Task: estimate the AM05 result for Mo2GaC in P-6m2 (+2.25% shear strain between [1-100] and [11-20]) (remark: doubtful: the average over energy may be far from the value at the Fermi level itself, and can even change the other way).
Answer: average DOS within approximately ±0.2 eV of the Fermi level 0.569 states/eV per atom

Q: What does PBEsol+SOC give for Ta4Ga3Al in Pmm2?
A: The average DOS within approximately ±0.2 eV of the Fermi level is 0.222 states/eV per atom.

Task: estimate the PBEsol result for rocksalt zirconium monocarbide.
Answer: average DOS within approximately ±0.2 eV of the Fermi level 0.153 states/eV per atom, Fermi-surface average of vF 5.578 10⁵ m/s, G_Hill 171.5 GPa, Hill-averaged Young's modulus 414.3 GPa, C11 499.5 GPa and C12 105.2 GPa
Measurements on it find a shear modulus of 172 GPa (single crystal, 298 K, carbon-deficient, C/Zr 0.89-0.94), a Young's modulus of 402 GPa, a C11 of 472 GPa (rock salt, single crystal) and a C12 of 98.7 GPa (cubic, single crystal, 298 K).

Q: What does LDA give for Ti3PtSi4 in Pm (uniaxial strain ε = -1.5% along [001])?
A: The average DOS within approximately ±0.2 eV of the Fermi level is 0.642 states/eV per atom.

Task: estimate the r2SCAN+rVV10 result for WTe3 in Cmcm (at the lattice parameters of NbTe3).
Answer: average DOS within approximately ±0.2 eV of the Fermi level 0.473 states/eV per atom, G_Hill 21.86 GPa, Hill-averaged Young's modulus 54.35 GPa and Hill-averaged Poisson ratio 0.243

Q: What does PBEsol give for Al4Co in Cmmm (remark: doubtful)?
A: The average DOS within approximately ±0.2 eV of the Fermi level is 0.278 states/eV per atom.

Q: What does HISS give for InBi2Se4 in R-3m?
A: The average DOS within approximately ±0.2 eV of the Fermi level is 0.582 states/eV per atom.

Q: What does TM give for Cd2Au2AsSb in P3m1?
A: The average DOS within approximately ±0.2 eV of the Fermi level is 0.310 states/eV per atom.

Task: estimate the LAK result for NiCo2Ge2 in P4/mbm.
Answer: average DOS within approximately ±0.2 eV of the Fermi level 0.675 states/eV per atom

Task: estimate the LDA result for Ti3Ni4 in I4/mmm.
Answer: average DOS within approximately ±0.2 eV of the Fermi level 1.048 states/eV per atom

Q: What does PBEsol give for CaC2-type yttrium dicarbide?
A: The average DOS within approximately ±0.2 eV of the Fermi level is 0.248 states/eV per atom and the Fermi-surface average of vF is 9.517 10⁵ m/s.

Task: estimate the TM result for Sc2CrCo3 in R-3m.
Answer: average DOS within approximately ±0.2 eV of the Fermi level 0.771 states/eV per atom

Q: What does r²SCAN give for HfSnTe4 in C2/m (remark: doubtful)?
A: The average DOS within approximately ±0.2 eV of the Fermi level is 0.324 states/eV per atom.

Q: What does rMS-RPBEl give for VCoGe in P63mc?
A: The average DOS within approximately ±0.2 eV of the Fermi level is 0.359 states/eV per atom and the total-energy difference E − E_P4/nmm is -273.6 meV/atom.

Q: What does OFR2 give for HfSc2Pt2Ag3 in Amm2 (under an applied pressure of 20 GPa)?
A: The average DOS within approximately ±0.2 eV of the Fermi level is 0.516 states/eV per atom.

Q: What does r2SCAN-L give for Pd4Cu3Ge in I4/mmm?
A: The average DOS within approximately ±0.2 eV of the Fermi level is 0.323 states/eV per atom.

Q: What does LDA give for Sc4BiSe3 in Pmmm (uniaxial strain ε = -1.2% along [010])?
A: The average DOS within approximately ±0.2 eV of the Fermi level is 0.576 states/eV per atom.

Task: estimate the N12 result for MgHg3Se3Te in Pmm2.
Answer: average DOS within approximately ±0.2 eV of the Fermi level 0.428 states/eV per atom

Q: What does LDA give for CoGeOS in P4/nmm?
A: The average DOS within approximately ±0.2 eV of the Fermi level is 0.467 states/eV per atom.

Q: What does PBEsol give for Tl2LiMnH6 in P-3m1 (under an applied pressure of 6 GPa)?
A: The average DOS within approximately ±0.2 eV of the Fermi level is 0.292 states/eV per atom, the spin polarisation of the electronic states near the Fermi level is -87.53 %, the max. atomic spin moment ms is 1.860 μ_B, the magneto-crystalline anisotropy energy per atom (positive values indicate an easy axis) is -0.040 meV/atom, the Ku is -0.668 MJ/m³ and the local orbital moment on the most magnetic species is 0.000 μ_B.

Q: What does r²SCAN give for W3Ir in Pm-3n?
A: The average DOS within approximately ±0.2 eV of the Fermi level is 0.940 states/eV per atom, the G_Hill is 147.3 GPa, the Hill-averaged Young's modulus is 385.6 GPa, the C11 is 652.8 GPa, the C12 is 178.4 GPa and the C44 is 106.0 GPa.

Q: What does SG4 give for TlGaSTe in P3m1?
A: The average DOS within approximately ±0.2 eV of the Fermi level is 0.106 states/eV per atom.

Q: What does MS-B86bl give for Zr3NbCN2 in Imm2?
A: The average DOS within approximately ±0.2 eV of the Fermi level is 0.443 states/eV per atom.

Task: estimate the LDA result for Bi2AsSeCl in I-4m2 (under an applied pressure of 2 GPa).
Answer: average DOS within approximately ±0.2 eV of the Fermi level 0.149 states/eV per atom

Q: What does LAK give for cubic triniobium tin?
A: The average DOS within approximately ±0.2 eV of the Fermi level is 1.380 states/eV per atom.

Q: What does AM05 give for VIrRhCo in Pmmm?
A: The average DOS within approximately ±0.2 eV of the Fermi level is 0.620 states/eV per atom and the Fermi-surface average of vF is 4.105 10⁵ m/s.

Task: estimate the PBEsol result for TiTa3B4 in Pmm2 (uniaxial strain ε = -1.2% along [001]).
Answer: average DOS within approximately ±0.2 eV of the Fermi level 0.245 states/eV per atom, E_strain 2.573 meV/atom and uniaxial stress (tension positive) -6.378 GPa

Task: estimate the r²SCAN result for Zr2Nb2Ge3 in C2/m.
Answer: average DOS within approximately ±0.2 eV of the Fermi level 0.403 states/eV per atom

Task: estimate the LAK result for Au2InBi in P4/mmm.
Answer: average DOS within approximately ±0.2 eV of the Fermi level 0.451 states/eV per atom and Fermi-surface average of vF 9.683 10⁵ m/s

Q: What does r²SCAN give for W2RuAg in P4/mmm?
A: The average DOS within approximately ±0.2 eV of the Fermi level is 0.549 states/eV per atom, the Fermi-surface average of vF is 4.961 10⁵ m/s, the G_Hill is 120.4 GPa, the Hill-averaged Young's modulus is 315.1 GPa, the C11 is 361.2 GPa and the C12 is 274.5 GPa.

Q: What does OFR2 give for TaCo5Al4 in P4/mmm (under an applied pressure of 3 GPa)?
A: The average DOS within approximately ±0.2 eV of the Fermi level is 0.372 states/eV per atom.

Task: estimate the rev-vdW-DF2 result for ZrVS2Se2 in P-3m1 (+2% biaxial strain in the (0001) plane) (remark: doubtful: the average over energy may be far from the value at the Fermi level itself, and can even change the other way).
Answer: average DOS within approximately ±0.2 eV of the Fermi level 0.367 states/eV per atom